CaAgPtGe₂ [No. 119] / DFT (PBEsol) / compression modulus: 94 GPa
LiSc2TaO6 [R3], +2.25% biaxial strain in the (0001) plane / DFT (PBEsol) / computed minimum direct energy gap: 4.149 eV
Cd₂HgZnTe₄ [No. 38] / PET-OMAD-S (machine-learned potential) / formation energy from the elements: -0.31 eV per atom
NaGeSb [No. 160] / SCAN / mean atomic volume: 27.5 Å³ per atom
MgZnMo2N4 [P-3m1] / PET-OMat-S (machine-learned potential) / mean atomic volume: 10.0 Å³ per atom
Li₂TlNO₄ [No. 121] / DFT (PBEsol) / formation energy from the elements: -0.94 eV per atom
Y₃As₂Bi [No. 164] / DFT (r2SCAN) (remark: without LO-TO splitting) / maximum zone-center phonon frequency (no LO-TO splitting): 203 cm^-1
Cs₂CaMgAs₂ [No. 115] / HISS (remark: without LO-TO splitting) / maximum zone-center phonon frequency (no LO-TO splitting): 247 cm^-1